compound	system	theory	remark	infrared intensity (per cell, field normal to the surface) [km/mol]
amorphous SiO2 slab bearing 4.1 OH per square nanometer of surface	band of the bend of OH bonded to Si (mixed with the Si-O stretch of OH bonded to Si; motion of the slab's own bonds; one mode per cell) at the reacting site after the step O-H* + SiHCl3 → O-SiHCl2* + HCl, 1.5 nm² surface cell	rev-vdW-DF2	not checked against measurements; one small patch, and a learned potential made the glass; the product may have lower forms	71